Simulation summary

DFT-PBEsol run on La2Au4CdGe in R-3m, +0.8% biaxial strain in the (10-10) plane (remark: doubtful: the k-mesh, or the interpolation on it, may be too coarse) finished: DOS near EF (about ±0.2 eV) = 0.466 states/eV per atom